Simulation summary

Pb6S5Se [P-3m1, trigonal]
functional: PET-OMat-S (machine-learned potential)
B0: 48 GPa